Relaxed structures from a DFT study of Nb on Si's site at the perfect screw dislocation in Si (Fd-3m)

They can include metastable forms and reference structures, such as a clean host or a free molecule. Learned potentials proposed many of the starting structures, and made any amorphous part.

The defect in the dipole's cell (NbSi575, net moment 1 μB), relaxed in r2SCAN:
576
Lattice="20.3435 -18.8596 1.9249 19.8426 18.8596 -1.9245 0 0 15.3992" pbc="T T T"
Si 28.892 9.81 -0.955
Si 13.28 8.982 -0.717
Si 26.659 9.062 -0.738
Si 13.277 6.622 -0.64
Si 15.504 9.776 -0.561
Si 24.412 13.011 -0.575
Si 17.765 5.876 -0.462
Si 24.442 5.922 -0.527
Si 19.974 9.04 -0.494
Si 22.196 9.846 -0.534
Si 15.501 12.133 -0.534
Si 22.188 12.205 -0.484
Si 17.72 12.936 -0.451
Si 19.983 6.684 -0.448
Si 17.794 3.521 -0.318
Si 17.703 15.292 -0.32
Si 19.912 16.106 -0.293
Si 19.832 18.458 -0.051
Si 13.574 -0.453 0.05
Si 15.741 0.362 -0.027
Si 22.285 0.413 -0.038
Si 39.032 0.385 -0.001
Si 26.674 -0.364 0.064
Si 5.589 0.441 0.081
Si 24.654 -3.508 0.398
Si 13.507 -2.813 0.36
Si 28.775 0.553 0.417
Si 5.483 2.786 0.357
Si 34.528 3.483 0.397
Si 26.874 -2.689 0.537
Si 32.312 2.677 0.533
Si 11.321 -3.703 0.645
Si 7.716 3.509 0.606
Si 11.308 -6.023 0.719
Si 7.71 5.884 0.699
Si 29.152 -6.659 0.827
Si 30.012 6.671 0.852
Si 30.021 9.029 0.924
Si 9.056 -6.689 1.044
Si 9.925 6.654 1.042
Si 9.927 9.018 0.958
Si 31.367 -5.884 1.15
Si 31.376 -3.51 1.229
Si 27.758 6.013 1.177
Si 12.163 9.763 1.17
Si 25.547 9.849 1.234
Si 12.206 2.679 1.349
Si 27.742 3.697 1.255
Si 14.411 5.845 1.333
Si 25.546 12.214 1.298
Si 6.762 -2.664 1.38
Si 16.634 6.645 1.437
Si 23.326 6.707 1.408
Si 16.627 9.002 1.382
Si 23.32 9.065 1.374
Si 18.848 9.807 1.43
Si 14.385 12.911 1.384
Si 4.543 -3.485 1.5
Si 33.603 -2.79 1.522
Si 25.565 2.798 1.548
Si 14.428 3.486 1.488
Si 21.106 5.904 1.485
Si 18.837 12.163 1.47
Si 21.055 12.969 1.464
Si 10.288 -0.549 1.607
Si 18.918 2.735 1.642
Si 21.129 3.548 1.622
Si 21.027 15.324 1.605
Si 23.337 -0.38 1.943
Si 33.527 -0.449 1.863
Si 2.183 0.416 1.904
Si 12.41 0.355 1.886
Si 18.989 0.385 1.916
Si 25.498 0.441 1.886
Si 35.732 0.364 1.928
Si 16.784 -0.432 1.96
Si 6.668 -0.339 2.03
Si 19.146 -16.123 2.178
Si 21.359 -15.308 2.2
Si 21.284 -3.541 2.21
Si 16.835 -2.785 2.187
Si 21.342 -12.953 2.331
Si 19.09 -6.701 2.338
Si 21.308 -5.895 2.348
Si 14.622 -3.59 2.291
Si 23.495 -2.723 2.257
Si 35.66 2.709 2.269
Si 4.355 3.573 2.283
Si 16.882 -12.217 2.374
Si 23.562 -12.15 2.406
Si 16.876 -9.86 2.424
Si 23.564 -9.792 2.438
Si 19.097 -9.057 2.38
Si 14.633 -5.946 2.42
Si 14.66 -13.018 2.467
Si 25.792 -6.629 2.51
Si 10.157 -2.774 2.513
Si 12.414 -9.093 2.624
Si 25.785 -8.984 2.573
Si 12.418 -6.744 2.631
Si 28.045 -3.49 2.569
Si 31.157 3.497 2.571
Si 28.028 -5.858 2.69
Si 8.81 2.866 2.654
Si 31.152 5.859 2.704
Si 8.706 0.56 2.932
Si 28.774 0.595 2.887
Si 28.894 9.832 2.903
Si 7.936 -5.867 3.035
Si 11.058 5.849 3.037
Si 32.514 -6.745 3.076
Si 28.905 2.902 3.099
Si 13.284 8.983 3.141
Si 26.66 9.087 3.145
Si 7.947 -3.498 3.155
Si 30.259 -2.757 3.162
Si 11.06 3.482 3.18
Si 13.286 6.626 3.217
Si 26.655 6.735 3.156
Si 24.438 5.938 3.335
Si 15.506 9.778 3.292
Si 22.194 9.837 3.314
Si 15.501 12.135 3.322
Si 24.409 12.998 3.264
Si 34.721 -3.594 3.439
Si 17.76 5.868 3.387
Si 19.98 6.676 3.401
Si 19.972 9.033 3.354
Si 22.187 12.196 3.362
Si 17.719 12.94 3.404
Si 36.932 -2.785 3.548
Si 3.392 -2.717 3.484
Si 15.569 2.701 3.476
Si 17.787 3.512 3.531
Si 24.451 3.583 3.466
Si 17.694 15.297 3.539
Si 22.244 2.77 3.572
Si 19.903 16.109 3.565
Si 3.224 -0.378 3.825
Si 36.889 -0.433 3.8
Si 26.757 -0.329 3.765
Si 15.618 0.358 3.84
Si 39.088 0.384 3.845
Si 13.39 -0.458 3.936
Si 20.104 -0.401 3.871
Si 5.394 0.434 3.902
Si 22.29 0.421 3.852
Si 32.517 0.365 3.879
Si 19.811 18.456 3.851
Si 22.487 -16.094 4.1
Si 18.032 -15.343 4.142
Si 17.956 -3.569 4.128
Si 20.167 -2.754 4.106
Si 30.399 -0.549 4.106
Si 24.639 -3.489 4.241
Si 13.496 -2.803 4.211
Si 5.465 2.793 4.211
Si 18.007 -12.986 4.278
Si 24.684 -12.933 4.333
Si 20.227 -12.18 4.267
Si 20.221 -9.822 4.307
Si 22.443 -9.018 4.348
Si 15.758 -6.725 4.333
Si 22.439 -6.659 4.297
Si 17.976 -5.924 4.257
Si 34.526 3.491 4.256
Si 13.541 -12.237 4.439
Si 15.759 -9.082 4.366
Si 24.66 -5.851 4.39
Si 26.857 -2.665 4.351
Si 32.306 2.69 4.397
Si 26.907 -12.153 4.502
Si 13.54 -9.885 4.504
Si 26.91 -9.798 4.513
Si 11.263 -3.525 4.46
Si 7.652 3.682 4.493
Si 11.269 -5.9 4.556
Si 7.666 6 4.566
Si 29.148 -6.688 4.674
Si 30.022 6.662 4.695
Si 29.139 -9.046 4.753
Si 9.927 9.022 4.811
Si 30.022 9.023 4.769
Si 9.053 -6.665 4.904
Si 9.918 6.664 4.889
Si 31.402 -6.026 4.981
Si 31.424 -3.705 5.017
Si 27.797 5.919 5.034
Si 12.166 9.75 5.039
Si 27.8 3.557 5.119
Si 25.531 9.878 5.092
Si 6.773 -2.696 5.2
Si 12.215 2.649 5.227
Si 14.409 5.835 5.19
Si 16.628 8.998 5.233
Si 23.314 9.069 5.228
Si 25.531 12.23 5.156
Si 14.383 12.911 5.242
Si 4.551 -3.503 5.338
Si 14.435 3.472 5.347
Si 21.101 5.907 5.339
Si 16.634 6.64 5.289
Si 23.318 6.711 5.266
Si 18.851 9.805 5.279
Si 18.844 12.163 5.319
Si 21.064 12.972 5.312
Si 33.602 -2.813 5.363
Si 25.581 2.798 5.391
Si 8.687 0.531 5.454
Si 18.916 2.736 5.494
Si 21.127 3.551 5.477
Si 21.039 15.329 5.451
Si 33.663 -0.459 5.716
Si 6.566 -0.372 5.734
Si 25.676 0.455 5.697
Si 16.799 -0.431 5.772
Si 23.462 -0.367 5.784
Si 2.179 0.412 5.818
Si 18.996 0.386 5.756
Si 35.825 0.356 5.779
Si 12.304 0.324 5.879
Si 19.163 -16.125 6.029
Si 21.374 -15.315 6.05
Si 16.835 -2.782 6.032
Si 14.623 -3.591 6.138
Si 21.292 -3.529 6.064
Si 23.506 -2.712 6.111
Si 35.673 2.698 6.114
Si 4.349 3.57 6.143
Si 21.351 -12.959 6.181
Si 16.885 -12.211 6.228
Si 19.101 -9.05 6.234
Si 19.095 -6.693 6.192
Si 21.315 -5.886 6.199
Si 14.664 -13.012 6.327
Si 23.57 -12.157 6.257
Si 16.88 -9.853 6.277
Si 23.563 -9.801 6.287
Si 25.784 -6.659 6.35
Si 14.636 -5.946 6.263
Si 12.411 -9.085 6.448
Si 25.79 -9.021 6.416
Si 12.412 -6.728 6.434
Si 28.003 -3.512 6.378
Si 8.819 2.755 6.361
Si 31.141 3.491 6.435
Si 28.007 -5.877 6.527
Si 10.167 -2.882 6.507
Si 30.389 -0.595 6.586
Si 31.143 5.858 6.557
Si 28.894 9.818 6.749
Si 30.255 -2.902 6.842
Si 10.268 -0.576 6.782
Si 7.919 -5.861 6.896
Si 11.041 5.847 6.881
Si 32.52 -6.768 6.95
Si 7.918 -3.496 7.035
Si 28.922 2.798 7.03
Si 11.029 3.479 7.003
Si 26.655 6.736 6.968
Si 13.282 8.973 7.002
Si 26.657 9.083 6.973
Si 13.278 6.616 7.071
Si 15.505 9.772 7.142
Si 24.413 13.011 7.128
Si 17.765 5.876 7.241
Si 24.444 5.93 7.18
Si 19.974 9.04 7.208
Si 22.196 9.846 7.168
Si 15.504 12.129 7.171
Si 22.189 12.204 7.217
Si 34.712 -3.592 7.293
Si 3.414 -2.72 7.326
Si 15.584 2.707 7.335
Si 24.465 3.574 7.317
Si 19.984 6.683 7.255
Si 17.722 12.934 7.252
Si 36.916 -2.783 7.408
Si 22.256 2.767 7.42
Si 17.796 3.522 7.385
Si 17.699 15.29 7.382
Si 19.91 16.106 7.408
Si 32.383 0.288 7.593
Si 3.365 -0.377 7.685
Si 20.127 -0.397 7.718
Si 26.7 -0.355 7.72
Si 36.809 -0.439 7.724
Si 15.74 0.365 7.678
Si 22.349 0.419 7.691
Si 39.014 0.378 7.732
Si 19.833 18.457 7.663
Si 13.574 -0.452 7.752
Si 5.591 0.441 7.783
Si 28.828 0.566 7.843
Si 22.478 -16.094 7.968
Si 18.038 -15.341 7.989
Si 17.956 -3.56 7.978
Si 20.171 -2.75 7.959
Si 18.011 -12.987 8.127
Si 20.229 -12.181 8.114
Si 22.44 -6.662 8.146
Si 17.972 -5.918 8.108
Si 24.647 -3.501 8.086
Si 13.508 -2.811 8.062
Si 5.483 2.786 8.059
Si 34.518 3.459 8.094
Si 24.683 -12.934 8.195
Si 20.223 -9.824 8.156
Si 15.756 -9.079 8.217
Si 22.444 -9.02 8.197
Si 15.752 -6.722 8.186
Si 24.662 -5.861 8.233
Si 26.865 -2.688 8.206
Si 32.303 2.627 8.212
Si 13.531 -12.226 8.291
Si 11.322 -3.7 8.346
Si 7.715 3.509 8.308
Si 26.899 -12.136 8.402
Si 13.528 -9.862 8.352
Si 26.903 -9.787 8.39
Si 11.31 -6.02 8.421
Si 7.709 5.885 8.401
Si 29.133 -6.681 8.52
Si 29.137 -9.043 8.607
Si 30.024 6.67 8.551
Si 30.026 9.029 8.625
Si 9.057 -6.684 8.746
Si 9.924 6.655 8.745
Si 9.925 9.019 8.661
Si 31.373 -5.988 8.821
Si 31.413 -3.649 8.797
Si 27.776 3.686 8.932
Si 27.776 6.006 8.871
Si 12.157 9.774 8.886
Si 25.548 9.851 8.946
Si 12.205 2.68 9.049
Si 14.41 5.847 9.042
Si 25.546 12.216 9.004
Si 6.764 -2.664 9.08
Si 16.633 6.646 9.139
Si 23.326 6.709 9.113
Si 16.627 9.003 9.085
Si 23.32 9.066 9.077
Si 18.847 9.807 9.131
Si 14.382 12.915 9.083
Si 4.544 -3.486 9.202
Si 33.579 -2.8 9.214
Si 25.6 2.808 9.249
Si 14.426 3.488 9.192
Si 21.107 5.904 9.187
Si 18.838 12.163 9.172
Si 21.056 12.969 9.165
Si 10.287 -0.548 9.305
Si 18.923 2.736 9.344
Si 21.135 3.547 9.326
Si 21.027 15.323 9.304
Si 33.287 -0.482 9.644
Si 2.184 0.416 9.61
Si 12.407 0.355 9.585
Si 19 0.386 9.617
Si 25.667 0.459 9.626
Si 16.791 -0.431 9.66
Si 23.459 -0.362 9.681
Si 6.674 -0.339 9.729
Si 35.569 0.323 9.657
Si 19.138 -16.129 9.892
Si 21.353 -15.312 9.908
Si 21.301 -3.531 9.916
Si 16.838 -2.784 9.889
Si 21.339 -12.956 10.036
Si 19.095 -6.698 10.039
Si 21.316 -5.888 10.049
Si 14.625 -3.589 9.992
Si 23.521 -2.715 9.963
Si 35.611 2.672 9.984
Si 4.357 3.576 9.985
Si 16.877 -12.225 10.076
Si 23.559 -12.152 10.108
Si 16.876 -9.865 10.125
Si 23.563 -9.793 10.138
Si 19.098 -9.057 10.082
Si 14.635 -5.944 10.122
Si 14.654 -13.035 10.166
Si 25.788 -6.628 10.204
Si 28.042 -3.481 10.22
Si 10.156 -2.772 10.213
Si 12.417 -9.091 10.326
Si 25.784 -8.985 10.271
Si 12.42 -6.742 10.332
Si 29.108 0.527 10.282
Si 31.172 3.463 10.264
Si 28.021 -5.859 10.385
Si 8.812 2.868 10.354
Si 31.154 5.832 10.399
Si 30.324 -2.789 10.614
Si 8.709 0.562 10.632
Si 28.895 9.825 10.604
Si 7.936 -5.866 10.738
Si 28.929 2.816 10.75
Si 11.058 5.852 10.738
Si 32.504 -6.729 10.794
Si 26.666 9.067 10.847
Si 7.948 -3.497 10.856
Si 11.061 3.485 10.881
Si 13.283 6.638 10.924
Si 26.67 6.706 10.859
Si 13.278 9.001 10.853
Si 24.444 5.93 11.034
Si 15.505 9.783 10.993
Si 22.193 9.839 11.015
Si 15.497 12.14 11.021
Si 24.409 13.001 10.966
Si 34.712 -3.591 11.132
Si 17.759 5.869 11.087
Si 19.979 6.677 11.1
Si 19.972 9.034 11.054
Si 22.187 12.197 11.063
Si 17.716 12.942 11.103
Si 36.921 -2.783 11.245
Si 3.393 -2.717 11.183
Si 15.568 2.699 11.174
Si 17.784 3.513 11.229
Si 24.466 3.575 11.167
Si 17.692 15.299 11.233
Si 22.255 2.767 11.272
Si 19.902 16.109 11.262
Si 3.235 -0.376 11.522
Si 36.834 -0.431 11.488
Si 15.612 0.356 11.533
Si 39.05 0.382 11.538
Si 19.816 18.459 11.527
Si 13.385 -0.459 11.632
Si 20.124 -0.403 11.565
Si 26.931 -0.33 11.576
Si 5.402 0.437 11.6
Si 22.32 0.417 11.551
Si 31.961 0.152 11.686
Si 22.488 -16.093 11.803
Si 17.995 -15.366 11.848
Si 17.959 -3.571 11.828
Si 20.172 -2.755 11.808
Si 13.493 -2.804 11.91
Si 5.47 2.797 11.91
Si 17.989 -13.006 11.982
Si 24.687 -12.929 12.034
Si 20.213 -12.19 11.97
Si 20.216 -9.831 12.009
Si 22.44 -9.022 12.049
Si 15.757 -6.731 12.034
Si 22.439 -6.661 11.999
Si 17.976 -5.927 11.957
Si 24.645 -3.496 11.951
Si 34.434 3.414 11.962
Si 13.536 -12.252 12.137
Si 15.756 -9.089 12.066
Si 24.667 -5.857 12.094
Si 26.881 -2.684 12.053
Si 32.197 2.547 12.123
Si 26.911 -12.144 12.203
Si 13.538 -9.897 12.204
Si 26.914 -9.786 12.213
Si 11.261 -3.527 12.16
Nb 29.504 -1.064 12.15
Si 7.656 3.688 12.193
Si 11.268 -5.902 12.256
Si 7.67 6.008 12.265
Si 29.147 -6.665 12.368
Si 30.02 6.636 12.392
Si 29.144 -9.029 12.453
Si 9.93 9.037 12.508
Si 30.019 9.003 12.466
Si 9.052 -6.67 12.604
Si 9.922 6.676 12.587
Si 31.372 -5.92 12.669
Si 31.42 -3.558 12.68
Si 27.811 5.844 12.725
Si 12.153 9.81 12.737
Si 27.829 3.454 12.823
Si 25.534 9.871 12.788
Si 6.773 -2.695 12.9
Si 12.215 2.649 12.926
Si 14.41 5.834 12.887
Si 16.628 9.001 12.932
Si 23.315 9.066 12.926
Si 25.532 12.225 12.854
Si 14.379 12.925 12.938
Si 4.55 -3.502 13.038
Si 14.435 3.47 13.044
Si 21.1 5.907 13.034
Si 16.633 6.641 12.987
Si 23.318 6.709 12.961
Si 18.85 9.807 12.978
Si 18.843 12.164 13.016
Si 21.063 12.973 13.011
Si 33.618 -2.782 13.065
Si 25.587 2.769 13.092
Si 21.038 15.33 13.148
Si 8.69 0.533 13.154
Si 18.912 2.736 13.188
Si 21.123 3.552 13.17
Si 6.569 -0.371 13.433
Si 33.541 -0.426 13.358
Si 18.982 0.384 13.435
Si 25.684 0.428 13.426
Si 35.741 0.359 13.448
Si 16.789 -0.436 13.459
Si 23.46 -0.378 13.493
Si 2.184 0.415 13.505
Si 12.303 0.324 13.578
Si 19.151 -16.128 13.727
Si 21.366 -15.316 13.748
Si 16.83 -2.787 13.727
Si 14.618 -3.596 13.835
Si 21.294 -3.538 13.764
Si 23.511 -2.721 13.822
Si 35.652 2.698 13.805
Si 4.353 3.574 13.839
Si 21.349 -12.959 13.88
Si 16.851 -12.244 13.929
Si 19.088 -9.065 13.933
Si 19.089 -6.706 13.892
Si 21.31 -5.895 13.901
Si 14.622 -13.069 14.028
Si 23.57 -12.153 13.956
Si 16.863 -9.879 13.977
Si 23.569 -9.795 13.987
Si 14.632 -5.952 13.961
Si 12.405 -9.096 14.146
Si 25.798 -9.008 14.117
Si 12.408 -6.737 14.133
Si 25.797 -6.642 14.057
Si 28.046 -3.473 14.106
Si 8.821 2.757 14.06
Si 31.101 3.464 14.148
Si 28.028 -5.853 14.23
Si 10.165 -2.882 14.206
Si 31.126 5.835 14.265
Si 10.269 -0.576 14.482
Si 30.418 -0.429 14.532
Si 7.919 -5.862 14.595
Si 30.289 -2.784 14.584
Si 11.042 5.85 14.577
Si 26.66 6.709 14.65
Si 32.49 -6.682 14.652
Si 7.917 -3.497 14.734
Si 11.03 3.481 14.701
Si 28.904 2.743 14.807
Si 34.715 -3.582 14.989
Si 3.413 -2.718 15.024
Si 15.584 2.703 15.031
Si 24.456 3.566 15.008
Si 36.921 -2.779 15.105
Si 22.242 2.765 15.111
Si 3.363 -0.375 15.378
Si 20.082 -0.405 15.397
Si 36.832 -0.43 15.359
Si 32.462 0.353 15.354
Si 22.482 -16.091 15.661
Si 18.022 -15.345 15.682
Si 17.946 -3.568 15.674
Si 20.159 -2.756 15.652
Si 18.003 -12.991 15.823
Si 20.223 -12.184 15.811
Si 22.438 -6.666 15.847
Si 17.965 -5.925 15.806
Si 24.688 -12.929 15.892
Si 20.22 -9.828 15.854
Si 15.747 -9.089 15.915
Si 22.442 -9.023 15.896
Si 15.745 -6.73 15.883
Si 24.661 -5.865 15.94
Si 13.513 -12.243 15.991
Si 13.52 -9.876 16.05
Si 26.904 -12.127 16.101
Si 26.911 -9.776 16.091
Si 29.146 -9.026 16.306
